DFT results

Ga6AsP5 (space group R3)
functional: WC
median energy of the optical transitions: 4.074 eV

CaY₃Ni₈ (space group Cm), substitutional Fe on the Ni site (Fe_Ni) (site 3 of 4), 1 out of 24
functional: DFT-PBEsol
substitution energy: 0.79 eV

CaY2Te3 (space group P-3m1), I substituting for Te (next to 3 Ca and 3 Y), 1 in 27
functional: r²SCAN+SOC
density of states within about 0.4 eV of the Fermi level: 0.391 states/eV per atom

ScNi₆Ge₄ (space group P6̄m2), substitutional In on the Ge site (In_Ge) (9-fold site), 1 out of 12
functional: DFT-PBEsol
substitution energy: 1.65 eV

GaAlS₃ (space group Pnma), (010) surface plane, slab thickness = 3.6 Å
functional: hybrid DFT (HSE06)
mean distance to the nearest neighbour: 2.212 Å
distance between the film's outermost nuclei: 3.176 Å
shortest distance between two atoms: 2.194 Å

ZrMoN₂ (space group P6̄m2), substitutional F on the N site (F_N) (next to 3 Mo and 2 Zr), 1 out of 16
functional: PET-MAD-S 1.6 (machine-learned potential)
substitution energy: -2.82 eV

six-layer hexagonal BaRuO₃, substitutional La on the Ba site (La_Ba) (site 1 of 2), 1 out of 6
functional: DFT (r2SCAN)
lattice constant a: 5.699 Å
lattice constant c: 13.93 Å
mean distance from the doped site to its 12 nearest neighbours: 2.797 Å
change in volume per atom: -0.926 %

ZrV₃N₄ (space group Pm3̄m)
functional: RPA@PBEsol
remark: doubtful: it includes the strain energy of another functional's geometry
formation energy: -1.12 eV/atom

YZrN2 (space group P4/mmm)
functional: WC
density of states within about 0.2 eV of the Fermi level: 0.232 states/eV per atom
mean Fermi velocity: 8.703 10⁵ m/s

Hf₃ZrSeTe₇ (space group Cm)
functional: r²SCAN+D3(BJ)
computed band gap: 0.00 eV

Mg2In9Ga (space group P4/mmm), Cd substituting for Mg, 1 in 4
functional: r²SCAN+rVV10
density of states within about 0.4 eV of the Fermi level: 0.386 states/eV per atom

GaSiO₃ (space group P3̄1m), (101̄0) surface plane, slab thickness = 8.1 Å
functional: hybrid DFT (HSE06)
computed band gap: 4.57 eV

W₃GeSi₅ (space group Fmm2)
functional: HISS
density of states within about 0.4 eV of the Fermi level: 0.067 states/eV per atom

In3GaS4Te2 (space group Cm), neutral In vacancy (site 3 of 3), 30-atom cell, from the pure elements
functional: DFT (r2SCAN)
remark: doubtful: a missing or small moment may come from starting with too little spin, or none
formation energy: 2.46 eV

Rb4KH5 (space group R-3m)
functional: hybrid DFT (HSE06)
computed band gap: 3.98 eV

Y₄Sb₂PBi (space group P4/mmm)
functional: PET-OMat-S (machine-learned potential)
volume: 28.7 Å³/atom

ScHf₆N₈ (space group Fm3̄m), neutral B at an interstitial site (Bᵢ), 60-atom supercell
functional: rVV10
remark: doubtful
density of states within about 0.4 eV of the Fermi level: 0.184 states/eV per atom

Nb3Te2 (space group I4/mmm), sheet, 1 layer
functional: r²SCAN+D3(BJ)
work function: 3.82 eV

Ti3Ta2C4 (space group C2/m), (001) surface, 19.6 Å film
functional: DFT (r2SCAN)
density of states within about 0.2 eV of the Fermi level: 0.417 states/eV per atom

Zr3VS8 (space group R-3m), sheet, 2 layers
functional: PBEsol+SOC
work function: 5.94 eV

Ga₂Al₆N₆AsP (space group Cm)
functional: DFT-PBEsol
energy of mixing from GaAl3N3As and GaAl3N3P in the Pm structure: 2.505 meV/atom

Rb₃CrH₆ (space group Fm3̄m), (110) surface plane, slab thickness = 6.2 Å
functional: DFT-PBEsol
ionization energy: 2.94 eV

La₇Bi₃N₂ (space group Cmmm)
functional: DFT-PBEsol
bulk modulus: 63 GPa

Ta₃Al₂C (space group P4₁32), substitutional Ti on the Ta site (Ti_Ta), 1 out of 12
functional: hybrid DFT (HSE06)
remark: doubtful: it includes the strain energy of another functional's geometry
substitution energy: -0.37 eV